Within LAK on r2SCAN geometries, an O atom (bonded to 3 In and 1 Zn; 3.76 Å from the defect) at an O vacancy holding one H (charge -1; as H on metal; the missing O was bonded to 1 In and 2 Zn; nearest metals Zn at 1.9 Å, Zn at 2.0 Å, In at 2.4 Å, In at 2.7 Å and Zn at 2.8 Å) in amorphous In-Ga-Zn-O (In:Ga:Zn = 5:1:6) (remark: such values missed their lab check; a learned potential made the glass; metals trap two of the electrons, and in HSE06 such forms are almost never as stable as charge +1) is found to have a ¹⁷O quadrupole coupling C_Q (eQV_zz/h) of 1.19 MHz.

Within DD-PBE0 + transition-state theory with r2SCAN prefactors, H_i defect in amorphous In-Sn-Zn oxide, cation ratio In:Sn:Zn = 3:1:2 (145-atom sample no. 2) (remark: a learned potential made the glass; the activation energy is too high, to judge by measurements on In-Ga-Zn oxides) is found to have a log₁₀(D / cm² s⁻¹) in charge state +1 at 100 °C of -15.2, a log₁₀(D / cm² s⁻¹) in charge state +1 at 200 °C of -12.4, a log₁₀(D / cm² s⁻¹) in charge state +1 at 300 °C of -10.7 and a log₁₀(D / cm² s⁻¹) in charge state +1 at 400 °C of -9.4.

A Cl atom (bonded to Cl, and to Al of the surface) of intact adsorbed Cl2 on amorphous Al2O3 with a surface fluorine density of 7.2 nm⁻² (coverage 0.90 per nm²) was studied in PBEsol ΔSCF on r2SCAN+rVV10 geometries (remark: not checked against measurements; one small patch, and a learned potential made the glass; the surface is metastable, as it has a lower form; less sure, as electrons probably drifted into a level that the hole pulls down), where its Cl 2p3/2 core-level shift (CLS) from Cl bonded to Cl in the free Cl2 molecule equals -0.22 eV.

Within HSE06-D3(BJ) on r2SCAN+rVV10 geometries, a bilayer of WSiGeN4 (N-Ge-N-W-N-Si-N from the bottom) on MoSi2N4 midway between AbBcBbA BcCaCcB and AbBcBbA CaAbAaC stacking (sites lettered from the bottom, anions in capitals, strained to a common lattice) (remark: not checked against measurements; sensitive to the layer spacing, which this method didn't relax) is found to have a ΔE relative to AbBcBbA BcCaCcB stacking of 21.63 meV per unit cell.

antipolar orthorhombic (Pbca) ZrO2 with Mg on 3.12% of the cation sites, compensating vacancies on 1.56% of the O sites and uncompensated vacancies on 3.12% of the O sites (stress-free, one quasi-random Zr31MgO61 cell) was studied in HSE06 on r2SCAN+rVV10 geometries (remark: not checked against measurements), where its highest occupied state relative to that of the ferroelectric Pca2_1 phase (anion alignment) equals -0.31 eV and its conduction band minimum relative to that of the polar Pca21 phase (aligned at the anions) equals -0.28 eV.

Within r2SCAN+rVV10, Ti(OiPr)4 adsorbed on bare rutile TiO2(110) (coverage 0.65 per nm², intact) (remark: at best metastable, as a reacted form is lower in r2SCAN+rVV10) is found to have a shortest Ti(adsorbate)-O(surface) bond length of 2.64 Å, a shortest O(adsorbate)-Ti(surface) bond length of 2.13 Å, a largest Δr(Ti–O) upon adsorption of 0.107 Å and a largest Δr(C–O) upon adsorption of 0.044 Å.

Within TASK, N on O's site near the interface of amorphous Al2O3 on amorphous InGaZnO4 (2.7 Å into the amorphous Al2O3 from interface 1) (remark: one site in one model; a metastable level in HSE06; includes a wider rearrangement of the stack; the same calculation in HSE06 missed its lab check) is found to have a trap energy ET − EV for the +3/+2 transition, with respect to the a-InGaZnO4 valence band of 1.01 eV, a trap energy ET − EV for the +2/+1 transition, with respect to the a-InGaZnO4 valence band of 1.33 eV, a trap energy ET − EV for the +1/0 transition, with respect to the a-InGaZnO4 valence band of 0.42 eV and a trap energy ET − EV for the 0/-1 transition, with respect to the a-InGaZnO4 valence band of 0.39 eV.

Within r2SCAN + Landauer transport, Ru substituting for Co at the Σ9 (221)[1-10] symmetric tilt grain boundary of fluorite CoSi2 (2.36 solute atoms per nm²) (remark: this method missed its lab check on pure metals' clean boundaries; may not be converged) is found to have a solute-induced increase in specific grain boundary resistance of -0.2 fΩ m², an area-normalized resistance of 1.78 fΩ m², a ⟨R⟩, average electron reflection probability of 59.1 % and a Landauer conductance divided by cross-sectional area of 0.3325 ×10¹⁵ S/m².

Within HSE06, a Ru-for-Cd substitution (RuCd) in cadmium telluride (CdTe) (net spin 1 μB at charge +1 and 2 μB at charge 0, in a metastable form at charge 0) (remark: such barriers missed their lab check, and real ones can be far lower) is found to have an activation barrier for capture of an electron at charge +1, Marcus model of 0.38 eV and a Marcus barrier for hole capture in charge state 0 of 0.07 eV.

The reaction O-H* + Si2Cl6 → O-Si(SiCl3)Cl2* + HCl (first ligand exchange; SiCl3 = trichlorosilyl) on non-crystalline HfO2 bearing 6.7 surface OH groups per nm² (1.19 nm² cell) was studied in r2SCAN+rVV10 (remark: one patch of a glass that a learned potential made), where its position of the slab's highest filled level on the vacuum scale prior to the reaction step equals -5.68 eV and its E_LUMO − E_vac of the slab before reaction equals -1.43 eV.

The band of the bend of OH bonded to Si (3 modes per cell) at the reacting site after the step O-H* + Hf(NMe2)4 → O-Hf(NMe2)3* + HNMe2 on (0001)-oriented β-Si3N4 with 6.0 OH and 6.0 NH surface species per nm² (1.5 nm² cell) was studied in rev-vdW-DF2 (remark: not checked against measurements; the product may have lower forms), where its infrared band strength per cell for out-of-plane polarisation equals 80 km/mol.

An O atom (bonded to 2 In and 1 Ga; 3.62 Å from the defect) at interstitial H (charge -1; as a hydroxyl; nearest metals Ga at 2.4 Å, Ga at 2.5 Å, In at 3.1 Å, Ga at 3.3 Å and Ga at 3.3 Å) in amorphous In-Ga-Zn-O (In:Ga:Zn = 1:2:1) was studied in LAK on r2SCAN geometries (remark: such values missed their lab check; a learned potential made the glass; metals trap two of the electrons, and in HSE06 such forms are almost never as stable as charge +1; includes a lasting rearrangement of the glass), where its ¹⁷O quadrupole coupling C_Q (eQV_zz/h) equals 4.19 MHz.